Simulation summary

cubic Al$_4$Cu$_4$Ca$_3$ (space group I-43m) / r2SCAN / electrons per atom (filled shells, Cu 3d) 9.8 / band centre from the Fermi level (filled shells, Cu 3d) -3.50 eV / electrons per atom (filled shells, Al 3p) 2.9 / band centre from the Fermi level (filled shells, Al 3p) -2.81 eV
orthorhombic MgYB (space group Cmcm) / r2SCAN / electrons per atom (filled shells, Y 4d) 2.2 / band centre from the Fermi level (filled shells, Y 4d) -1.90 eV / electrons per atom (filled shells, B 2p) 2.5 / band centre from the Fermi level (filled shells, B 2p) -3.34 eV
rhombohedral TaZr$_3$Sc$_3$N$_8$ (space group R-3m) / r2SCAN / electrons per atom (filled shells, Sc 3d) 1.5 / band centre from the Fermi level (filled shells, Sc 3d) -3.89 eV / electrons per atom (filled shells, Zr 4d) 2.2 / band centre from the Fermi level (filled shells, Zr 4d) -4.40 eV / electrons per atom (filled shells, Ta 5d) 2.7 / band centre from the Fermi level (filled shells, Ta 5d) -5.20 eV
Ca2Pd3PtGa4 (space group P-4m2) / r2SCAN / electrons per atom (filled shells, Pd 4d) 9.3 / band centre from the Fermi level (filled shells, Pd 4d) -3.58 eV / electrons per atom (filled shells, Pt 5d) 9.0 / band centre from the Fermi level (filled shells, Pt 5d) -3.68 eV / electrons per atom (filled shells, Ga 4s) 1.3 / band centre from the Fermi level (filled shells, Ga 4s) -6.61 eV
orthorhombic AuCOCl (space group Cmcm) / r²SCAN+rVV10 / electrons per atom (filled shells, Au 5d) 9.4 / band centre from the valence band top (filled shells, Au 5d) -3.26 eV / electrons per atom (filled shells, C 2p) 2.1 / band centre from the valence band top (filled shells, C 2p) -6.71 eV / electrons per atom (filled shells, O 2p) 4.3 / band centre from the valence band top (filled shells, O 2p) -6.65 eV
tetragonal Pd$_3$La$_4$Te$_8$ (space group P-4m2) / r²SCAN+rVV10 / electrons per atom (filled shells, La 5d) 2.0 / electrons per atom (filled shells, La 4f) 0.2 / band centre from the Fermi level (filled shells, La 4f) -1.86 eV / electrons per atom (filled shells, Pd 4d) 9.4 / band centre from the Fermi level (filled shells, Pd 4d) -2.97 eV / electrons per atom (filled shells, Te 5s) 1.7
monoclinic IrSnTe$_4$ (space group C2/m) / r²SCAN+rVV10 / electrons per atom (filled shells, Sn 5s) 1.5 / band centre from the Fermi level (filled shells, Sn 5s) -7.41 eV / electrons per atom (filled shells, Sn 5p) 2.3 / electrons per atom (filled shells, Ir 5d) 8.1 / band centre from the Fermi level (filled shells, Ir 5d) -2.88 eV / electrons per atom (filled shells, Te 5s) 1.8
tetragonal Cu$_8$Mn (space group I4/mmm) / r2SCAN / electrons per atom (filled shells, Mn 3d) 5.6 / band centre from the Fermi level (filled shells, Mn 3d) -3.36 eV / electrons per atom (filled shells, Cu 3d) 9.8 / band centre from the Fermi level (filled shells, Cu 3d) -3.11 eV
orthorhombic Au$_4$Ag$_3$Ca$_2$ (space group Fmmm) / r2SCAN / electrons per atom (filled shells, Ag 4d) 9.9 / band centre from the Fermi level (filled shells, Ag 4d) -5.02 eV / electrons per atom (filled shells, Au 5d) 9.8 / band centre from the Fermi level (filled shells, Au 5d) -4.41 eV
cubic AlZnCuNi (space group F-43m) / r2SCAN / electrons per atom (filled shells, Ni 3d) 9.0 / band centre from the Fermi level (filled shells, Ni 3d) -1.97 eV / electrons per atom (filled shells, Cu 3d) 9.8 / band centre from the Fermi level (filled shells, Cu 3d) -3.88 eV / electrons per atom (filled shells, Zn 3d) 9.9 / band centre from the Fermi level (filled shells, Zn 3d) -7.77 eV
Ta3Rh2Ir (space group P4/mmm) / r2SCAN / electrons per atom (filled shells, Ta 5d) 3.9 / band centre from the Fermi level (filled shells, Ta 5d) -2.75 eV / electrons per atom (filled shells, Rh 4d) 8.2 / band centre from the Fermi level (filled shells, Rh 4d) -3.14 eV / electrons per atom (filled shells, Ir 5d) 7.9 / band centre from the Fermi level (filled shells, Ir 5d) -3.49 eV
monoclinic AuY$_6$Te$_3$S$_2$ (space group C2/m) / r²SCAN+rVV10 / electrons per atom (filled shells, Y 4d) 2.2 / band centre from the Fermi level (filled shells, Y 4d) -3.15 eV / electrons per atom (filled shells, Au 5d) 9.4 / band centre from the Fermi level (filled shells, Au 5d) -5.40 eV / electrons per atom (filled shells, Te 5s) 1.6 / band centre from the Fermi level (filled shells, Te 5s) -12.59 eV
tetragonal ThGeS (space group I4/mmm) / r2SCAN / electrons per atom (filled shells, Th 6d) 2.5 / electrons per atom (filled shells, Th 5f) 0.6 / band centre from the Fermi level (filled shells, Th 5f) -2.47 eV / electrons per atom (filled shells, Ge 4s) 1.4 / band centre from the Fermi level (filled shells, Ge 4s) -8.10 eV / electrons per atom (filled shells, Ge 4p) 2.6
tetragonal Sn$_5$Ni$_5$Nb$_4$ (space group I-4) / r2SCAN / electrons per atom (filled shells, Sn 5p) 2.9 / band centre from the valence band top (filled shells, Sn 5p) -2.50 eV
Ba6Bi2Te3O18 (space group Immm) / r2SCAN / electrons per atom (filled shells, Ba 5p) 5.9 / band centre from the valence band top (filled shells, Ba 5p) -11.38 eV / electrons per atom (filled shells, Bi 6s) 1.7 / band centre from the valence band top (filled shells, Bi 6s) -7.82 eV / electrons per atom (filled shells, Bi 6p) 1.2 / band centre from the valence band top (filled shells, Bi 6p) -4.91 eV
tetragonal Sn$_4$AuPt$_3$Ba$_2$ (space group P-4m2) / r2SCAN / electrons per atom (filled shells, Ba 5p) 6.0 / band centre from the Fermi level (filled shells, Ba 5p) -13.46 eV / electrons per atom (filled shells, Pt 5d) 9.2 / band centre from the Fermi level (filled shells, Pt 5d) -3.22 eV / electrons per atom (filled shells, Au 5d) 9.7 / band centre from the Fermi level (filled shells, Au 5d) -4.95 eV
tetragonal Pd$_5$Ba$_2$P (space group I4mm) / r2SCAN / electrons per atom (filled shells, Ba 5p) 6.0 / band centre from the Fermi level (filled shells, Ba 5p) -13.44 eV / electrons per atom (filled shells, Pd 4d) 9.5 / band centre from the Fermi level (filled shells, Pd 4d) -2.68 eV / electrons per atom (filled shells, P 3p) 3.8 / band centre from the Fermi level (filled shells, P 3p) -3.97 eV
InAsSe3 (space group C2/m) / r²SCAN+rVV10 / electrons per atom (filled shells, Se 4p) 4.4 / band centre from the valence band top (filled shells, Se 4p) -2.58 eV
trigonal MnKSbI$_6$ (space group P312) / r²SCAN+U+rVV10 / electrons per atom (filled shells, K 3p) 6.0 / band centre from the valence band top (filled shells, K 3p) -13.03 eV / electrons per atom (filled shells, Mn 3d) 5.3 / band centre from the valence band top (filled shells, Mn 3d) -3.69 eV / electrons per atom (filled shells, Sb 5s) 2.0 / band centre from the valence band top (filled shells, Sb 5s) -7.91 eV
LaYSe2 (space group R3m) / r²SCAN+rVV10 / electrons per atom (filled shells, La 5d) 2.3 / electrons per atom (filled shells, La 4f) 0.2 / band centre from the Fermi level (filled shells, La 4f) -2.75 eV / electrons per atom (filled shells, Y 4d) 2.1 / electrons per atom (filled shells, Se 4p) 4.5 / band centre from the Fermi level (filled shells, Se 4p) -4.70 eV
monoclinic Rh$_4$Hf$_3$As$_4$ (space group Pm) / r2SCAN / electrons per atom (filled shells, As 4p) 3.6 / band centre from the Fermi level (filled shells, As 4p) -4.47 eV
La2Pd6SnB (space group R-3m) / r2SCAN / electrons per atom (filled shells, Sn 5s) 1.3 / band centre from the Fermi level (filled shells, Sn 5s) -8.00 eV / electrons per atom (filled shells, Sn 5p) 2.9 / band centre from the Fermi level (filled shells, Sn 5p) -2.70 eV / electrons per atom (filled shells, B 2p) 2.5 / band centre from the Fermi level (filled shells, B 2p) -4.50 eV
tetragonal In$_2$CuSc (space group I4/mmm) / r2SCAN / electrons per atom (filled shells, In 5p) 2.3 / band centre from the Fermi level (filled shells, In 5p) -3.23 eV
trigonal Al$_4$HfC$_4$ (space group P-3m1) / r2SCAN / electrons per atom (filled shells, Hf 5d) 2.7 / electrons per atom (filled shells, Al 3p) 1.5 / electrons per atom (filled shells, C 2p) 3.8 / band centre from the Fermi level (filled shells, C 2p) -2.93 eV